Calculated properties

The reaction MoCl5 → MoCl4* + Cl* at a full inhibitor layer of butanethiol (bound by BuSH + OH* → C4H9S* + H2O; 3.3 per nm²) on amorphous HfO2 with 6.7 OH per 100 Å² of surface (10 Pa gas pressure, 1.19 nm² cell) was studied in transition-state theory on HSE06-D3(BJ)//r²SCAN+rVV10 (remark: not checked against measurements; from a constrained structure, not a true saddle; one patch of a glass that a learned potential made; other bonds change too; the product can fall back, so it assumes a further step that takes 1 s; with estimated vibrations), where its log10 of the net turnover frequency in s⁻¹ at 250 °C, neglecting competing reactions equals -6.8, its log10 of the net turnover frequency in s⁻¹ at 400 °C, neglecting competing reactions equals -7.5 and its log10 of the net turnover frequency in s⁻¹ at 550 °C, neglecting competing reactions equals -8.6.
The reaction RuCp2 → C10H9Ru* + H* (by C-H scission, with the H going to the surface's N; RuCp2 = bis(cyclopentadienyl)ruthenium) at a full inhibitor layer of 3-hexyne (bound by hexyne → C6H9* + ½ H2; 2.8 per nm²) on bare TiN(100) (1.78 nm² cell, gas at 10 Pa) was studied in transition-state theory on optB88-vdW//r²SCAN+rVV10 (remark: not checked against measurements; a spectator ligand has slipped on or left its metal; an unconfirmed saddle; its electronic state is in doubt; the product can fall back, so it assumes a further step that takes 1 s; with estimated vibrations), where its log10 of the net turnover frequency in s⁻¹ at 150 °C, neglecting competing reactions equals -39.1, its log10 of the net turnover frequency in s⁻¹ at 250 °C, neglecting competing reactions equals -33.9 and its log10 of the net turnover frequency in s⁻¹ at 350 °C, neglecting competing reactions equals -30.4.
The reaction [C5H14NSi]* + GaCl3 → Cl* + [C5H14NSi]GaCl2* at a full inhibitor layer of (dimethylamino)trimethylsilane (bound by SiMe3(NMe2) → SiC5H14N* + ½ H2; 2.0 per nm²) on clean Mo(110) (10 Pa gas pressure, 1.54 nm² cell) was studied in transition-state theory on optB88-vdW//r²SCAN+rVV10 (remark: not checked against measurements; an upper limit; other bonds change too; with estimated vibrations), where its log10 of the net turnover frequency in s⁻¹ at 150 °C, neglecting competing reactions equals 4.3, its log10 of the net turnover frequency in s⁻¹ at 250 °C, neglecting competing reactions equals 4.2 and its log10 of the net turnover frequency in s⁻¹ at 350 °C, neglecting competing reactions equals 4.2.
Within transition-state theory on ωB97M-V//r²SCAN+rVV10, the reaction [C6H5N]H* + Mo(NtBu)2(NMe2)2 → [C6H5N]Mo(NtBu)2(NMe2)* + HNMe2 (Mo(NtBu)2(NMe2)2 = bis(tert-butylimido)bis(dimethylamido)molybdenum) at a full inhibitor layer of aniline (bound by aniline + OH* → C6H6N* + H2O; 4.5 per nm²), less one molecule per cell, on amorphous Al2O3 with 7.2 OH per 100 Å² of surface (10 Pa gas pressure, 1.11 nm² cell) (remark: not checked against measurements; crowded by its periodic images; one patch of a glass that a learned potential made; the slab has a lower form; with estimated vibrations) is found to have a log10 of the net turnover frequency in s⁻¹ at 150 °C, neglecting competing reactions of -23.7, a log10 of the net turnover frequency in s⁻¹ at 250 °C, neglecting competing reactions of -20.2 and a log10 of the net turnover frequency in s⁻¹ at 350 °C, neglecting competing reactions of -17.9.
The reaction [C4H12NSi]* + Ru(C6H6)(chd) → [C4H12NSi]Ru(C6H6)* + chd (Ru(C6H6)(chd) = (benzene)(1,3-cyclohexadiene)ruthenium) at a full inhibitor layer of bis(dimethylamino)dimethylsilane (bound by SiMe2(NMe2)2 + H* → SiC4H12N* + C2H7N; 0.7 per nm²) on SiOCH, modeled as methylated amorphous SiO2 with 2.8 Si-CH3 and 1.4 OH per nm² (10 Pa gas pressure, 1.45 nm² cell) was studied in transition-state theory on ωB97M-V//r²SCAN+rVV10 (remark: not checked against measurements; from a constrained structure, not a true saddle; one patch of a glass that a learned potential made; the products lie above the transition state; the slab may have a lower form; with estimated vibrations), where its log10 of the net turnover frequency in s⁻¹ at 150 °C, neglecting competing reactions equals -22.7, its log10 of the net turnover frequency in s⁻¹ at 250 °C, neglecting competing reactions equals -18.8 and its log10 of the net turnover frequency in s⁻¹ at 350 °C, neglecting competing reactions equals -16.2.
Within transition-state theory on optB88-vdW//r²SCAN+rVV10, the reaction C2H7ClNSi* + H* → C2H8ClNSi at a full inhibitor layer of dichlorodimethylsilane (bound by SiMe2Cl2 + H* → SiC2H6Cl* + HCl; 2.6 per nm²) on amorphous Si3N4 surface with 4.3 NH2 nm⁻² and 4.3 NH nm⁻² (slab cell with a surface area of 1.16 nm²) (remark: r2SCAN+rVV10 missed its lab check on layers' densities and losses; its edge-sharing tetrahedra may be unusually reactive; one patch of a glass that a learned potential made; the adsorbed product is no minimum; the loss may only thin the layer; the products lie above the transition state; the slab has a lower form) is found to have a log10 of the net turnover frequency in s⁻¹ at 150 °C, neglecting competing reactions of -20.8, a log10 of the net turnover frequency in s⁻¹ at 250 °C, neglecting competing reactions of -13.1, a log10 of the net turnover frequency in s⁻¹ at 350 °C, neglecting competing reactions of -8.0 and a log10 of the net turnover frequency in s⁻¹ at 450 °C, neglecting competing reactions of -4.3.
Within transition-state theory on rev-vdW-DF2//r²SCAN+rVV10, the reaction [C2H5O]* + Ru(EtCp)2 → EtCp* + [C2H5O]Ru(EtCp) (Ru(EtCp)2 = bis(ethylcyclopentadienyl)ruthenium) at a full inhibitor layer of ethanol (bound by EtOH + OH* → C2H5O* + H2O; 5.6 per nm²) on Cu2O(100) with a bridging OH density of 5.6 nm⁻², as a model of the native oxide on Cu (10 Pa gas pressure, 1.43 nm² cell) (remark: not checked against measurements; from a constrained structure, not a true saddle; the final products' energy is unknown; with estimated vibrations) is found to have a log10 of the net turnover frequency in s⁻¹ at 150 °C, neglecting competing reactions of -64.3, a log10 of the net turnover frequency in s⁻¹ at 250 °C, neglecting competing reactions of -52.1 and a log10 of the net turnover frequency in s⁻¹ at 350 °C, neglecting competing reactions of -43.7.
The reaction CF3C2H4SH → C3H4F3S* + H* (by C-H scission) on clean Ru(0001) (10 Pa gas pressure, 1.01 nm² cell) was studied in transition-state theory on r²SCAN+rVV10 (remark: this method missed its lab check on sticking probabilities; assumes that the H is carried off; with estimated vibrations), where its log10 of the net turnover frequency in s⁻¹ at 150 °C, neglecting competing reactions equals 4.3, its log10 of the net turnover frequency in s⁻¹ at 250 °C, neglecting competing reactions equals 4.3, its log10 of the net turnover frequency in s⁻¹ at 350 °C, neglecting competing reactions equals 4.3 and its log10 of the net turnover frequency in s⁻¹ at 450 °C, neglecting competing reactions equals 4.2.
The reaction Hf(NEtMe)4 → C12H31HfN4* + H* (by C-H scission; Hf(NEtMe)4 = tetrakis(ethylmethylamido)hafnium) at a full inhibitor layer of 3-hexyne (bound by hexyne → C6H9* + ½ H2; 2.7 per nm²), less one molecule per cell, on clean Cu(111) (10 Pa gas pressure, 1.48 nm² cell) was studied in transition-state theory on r²SCAN+rVV10 (remark: not checked against measurements; a product has no bond to the surface, and might desorb; assumes that the H is carried off; the inhibitors move aside, over an unknown barrier; with estimated vibrations), where its log10 of the net turnover frequency in s⁻¹ at 150 °C, neglecting competing reactions equals -5.0, its log10 of the net turnover frequency in s⁻¹ at 250 °C, neglecting competing reactions equals -4.9 and its log10 of the net turnover frequency in s⁻¹ at 350 °C, neglecting competing reactions equals -4.8.
Within transition-state theory on optB88-vdW//r²SCAN+rVV10, the reaction Mo(NMe2)4 → Mo(NMe2)3* + NMe2* (Mo(NMe2)4 = tetrakis(dimethylamido)molybdenum) at a full inhibitor layer of aniline (bound by aniline → C6H6N* + ½ H2; 2.0 per nm²), less one molecule per cell, on bare W(110) (1.48 nm² cell, gas at 10 Pa) (remark: not checked against measurements; with estimated vibrations) is found to have a log10 of the net turnover frequency in s⁻¹ at 150 °C, neglecting competing reactions of 4.2, a log10 of the net turnover frequency in s⁻¹ at 250 °C, neglecting competing reactions of 4.1 and a log10 of the net turnover frequency in s⁻¹ at 350 °C, neglecting competing reactions of 4.1.
The reaction [C4H9O]* + Ru(tmm)(CO)3 → [C4H9O]Ru(tmm)(CO)2* + CO (Ru(tmm)(CO)3 = tricarbonyl(trimethylenemethane)ruthenium) at a full inhibitor layer of butanal (bound by butanal + H* → C4H9O*; 3.0 per nm²), less one molecule per cell, on hydroxylated monoclinic ZrO2 (-111) surface with a bridging OH density of 4.5 nm⁻² (10 Pa gas pressure, 1.33 nm² cell) was studied in transition-state theory on optB88-vdW//r²SCAN+rVV10 (remark: not checked against measurements; an unconfirmed saddle; the separated products may be too high; with estimated vibrations), where its log10 of the net turnover frequency in s⁻¹ at 150 °C, neglecting competing reactions equals -11.9, its log10 of the net turnover frequency in s⁻¹ at 250 °C, neglecting competing reactions equals -9.9 and its log10 of the net turnover frequency in s⁻¹ at 350 °C, neglecting competing reactions equals -8.5.
The reaction MoO2Cl2 → MoO2Cl* + Cl* on a-MoO3 with 4.1 OH/nm² (Mo native oxide model) (10 Pa gas pressure, 1.46 nm² cell) was studied in transition-state theory on HSE06-D3(BJ)//r²SCAN+rVV10 (remark: r2SCAN+rVV10 missed its lab check on sticking probabilities; a lower path may exist; from a constrained structure, not a true saddle; one patch of a glass that a learned potential made; the product can fall back, so it assumes a further step that takes 1 s; the product isn't quite the equation's; with estimated vibrations), where its log10 of the net turnover frequency in s⁻¹ at 150 °C, neglecting competing reactions equals -9.8, its log10 of the net turnover frequency in s⁻¹ at 250 °C, neglecting competing reactions equals -10.6, its log10 of the net turnover frequency in s⁻¹ at 350 °C, neglecting competing reactions equals -11.0 and its log10 of the net turnover frequency in s⁻¹ at 450 °C, neglecting competing reactions equals -11.4.
Within transition-state theory on r²SCAN+rVV10, the reaction O-H* + HfCp2Me2 → O-Hf(C5H5)Me2* + CpH (HfCp2Me2 = bis(cyclopentadienyl)dimethylhafnium) on amorphous TiO2 with 4.1 OH per 100 Å² of surface (10 Pa gas pressure, 1.46 nm² cell) (remark: this method missed its lab check on sticking probabilities; one patch of a glass that a learned potential made; with estimated vibrations) is found to have a log10 of the net turnover frequency in s⁻¹ at 150 °C, neglecting competing reactions of -3.4, a log10 of the net turnover frequency in s⁻¹ at 250 °C, neglecting competing reactions of -3.2, a log10 of the net turnover frequency in s⁻¹ at 350 °C, neglecting competing reactions of -3.1 and a log10 of the net turnover frequency in s⁻¹ at 450 °C, neglecting competing reactions of -3.0.
Within transition-state theory on r²SCAN+rVV10, the reaction Ru(tmm)(CO)3 → Ru(tmm)(CO)2* + CO (Ru(tmm)(CO)3 = tricarbonyl(trimethylenemethane)ruthenium) at a full inhibitor layer of acetylacetone (enol) (bound by Hacac + OH* → C5H7O2* + H2O; 2.8 per nm²) on wz-CoO(0001) with 5.7 bridging OH nm⁻², as a model of the native oxide on cobalt (10 Pa gas pressure, 1.40 nm² cell) (remark: not checked against measurements; a higher saddle may lie on the way; with estimated vibrations) is found to have a log10 of the net turnover frequency in s⁻¹ at 150 °C, neglecting competing reactions of -27.5, a log10 of the net turnover frequency in s⁻¹ at 250 °C, neglecting competing reactions of -22.3 and a log10 of the net turnover frequency in s⁻¹ at 350 °C, neglecting competing reactions of -18.8.